When triclinic Be8Sn5Se10Cl16 [P-1] is calculated with HSE06, the calculated E_gap is 1.36 eV.

When TlNbF6 [R-3] is calculated with DD-RSH-CAM with spin-orbit coupling, the calculated E_gap is 6.60 eV.

We ran r2SCAN on the (001) tetragonal MgZnSnO4 surface [I-42d] (remark: may be polar) and found that its specific surface energy is 1.88 J m⁻².

We ran HSE06 on cubic Sr3Sc2Si3O12 [Ia-3d] and found that its formation enthalpy is -3.27 eV per atom.

When orthorhombic GeIr2O6 [Cmmm] is calculated with r2SCAN, the formation enthalpy is -1.19 eV per atom.

When the (001) triclinic CdAl3PbAs5 surface [P1] is calculated with r2SCAN, the specific surface energy is 0.79 J m⁻².

We ran r2SCAN on orthorhombic KBaHfWO5N [Imm2] and found that its shear modulus μ is 92 GPa and its Young's modulus of elasticity is 227 GPa.

When rhombohedral Be7Al2C2N4 [R-3c] is calculated with HSE06, the calculated smallest direct band-gap energy Eg,dir is 4.99 eV.

When tetragonal TiSiS [P4/nmm] is calculated with r2SCAN, the volumetric mass density is 4.02 g/cm^3, the formation energy with respect to competing phases is 40 meV/atom, the cohesive energy is 5.17 eV per atom and the D(EF) is 0.22 per eV per atom.

We ran r2SCAN on Ti2Os3Si [P63/mmc] and found that its volumetric mass density is 12.88 g/cm^3, its formation energy with respect to competing phases is 338 meV/atom, its cohesive energy is 6.80 eV per atom and its D(EF) is 1.01 per eV per atom.

We ran r2SCAN+rVV10 on Ca2YO3 [I4/mmm] and found that its net spin moment is 0.00 μB/atom.

When tetragonal Bi3O2Se3 [I4/mmm] is calculated with HSE06, the calculated smallest direct band-gap energy Eg,dir is 0.91 eV.

We ran r2SCAN on monoclinic GaWN3 [Cc] and found that its calculated E_gap is 2.25 eV.

We ran r2SCAN on tetragonal NbRh4Te [I4/mmm] and found that its compression modulus is 65 GPa.

When monoclinic Er4RuOs [C2/c] is calculated with r2SCAN, the volumetric mass density is 11.17 g/cm^3, the formation energy with respect to competing phases is -3 meV/atom and the D(EF) is 0.54 per eV per atom.

When the (116) orthorhombic ScHf2NbGe8 surface [Imm2] is calculated with r2SCAN, the Ead (intact H2, r2SCAN) is -0.42 eV.

We ran r2SCAN on tetragonal Y10Pt5Sn [P4/nbm] and found that its volumetric mass density is 8.23 g/cm^3, its formation energy with respect to competing phases is 29 meV/atom, its cohesive energy is 5.58 eV per atom and its D(EF) is 0.74 per eV per atom.

We ran r2SCAN on the (210) cubic MgTiOsIr surface [F-43m] and found that its specific surface energy is 2.57 J m⁻².

When PSeBr [P21/c] is calculated with r2SCAN+rVV10, the volume is 27.6 Å³/atom.

We ran r2SCAN on the (0001) hexagonal Al12O17 surface [P63mc] (remark: may be polar) and found that its specific surface energy is 0.77 J m⁻².

When Y4PtTe5 [C2/m] is calculated with r2SCAN+rVV10, the shear modulus μ is 20 GPa and the Young's modulus of elasticity is 50 GPa.

When cubic Pu4Tc7Ge6 [Im-3m] is calculated with PBEsol, the volume is 16.5 Å³/atom.

When triclinic Ag7ZnMnGa7O8S8 [P1] is calculated with r2SCAN, the compression modulus is 57 GPa.

We ran r2SCAN on the (100) tetragonal NbV3Re4 surface [I4/mmm] and found that its specific surface energy is 3.33 J m⁻².